First-principles data

Q: What does r²SCAN molecular dynamics give for a recoiling Ga atom in GaSb (F-43m) (bonded to 4 Sb, 144-atom cell at 0 K, kicked along [0.34 0.92 -1], 49° from pointing at a bonded neighbour, on a line that passes 1.1 Å from the Ga atom 4.2 Å ahead, one trajectory after a recoil of 6.91 eV)?
A: The t(E_pot,max) is 235.1 fs, the PKA displacement at the potential energy maximum is 4.14 Å, the shortest Ga-Ga interatomic distance in the supercell during the trajectory is 2.63 Å, the closest approach between any gallium atom and any antimony atom in the cell is 2.23 Å and the shortest Sb-Sb interatomic distance in the supercell during the trajectory is 3.31 Å.

Q: What does PBEsol on rescaled r²SCAN geometries give for a self-supporting film (orientation (10-10), thickness 1.12 nm) of hexagonal MoP (P-6m2) (asymmetric slab of 8 atomic layers, ordered O adlayer (9.7 atoms/nm²) on the P-terminated top surface) (remark: not checked against measurements)?
A: The oxygen adsorption energy ΔE_ads per adatom (referenced to ½ O2, negative if favorable, without zero-point correction) is -2.06 eV.

Q: What does PBEsol on r²SCAN geometries give for Re interstitial in a-Ta50C25N25 (inserted into the largest voids, then relaxed, average over sites) (remark: the same calculation in r2SCAN missed its lab check; a learned potential made the glass; a lower path may be missing; the glass settled further at some sites; single hops understate the barrier to diffusion)?
A: The lowest hopping barrier (single jump) is 2.28 eV and the transition-state solution energy for the easiest hop, relative to bulk rhenium is 2.67 eV.

Task: estimate the r²SCAN+rVV10 result for a single Ni adatom on bare Si(100), with buckled dimers (p(2×2)) (remark: this method missed its lab check on barriers; the search for paths was incomplete; the adatom is metastable, as it's lower once it enters or rearranges the surface; it may sink or react before it hops; it lies within the top layers, so is no ordinary adatom).
Answer: ΔE_hop, easy direction 0.683 eV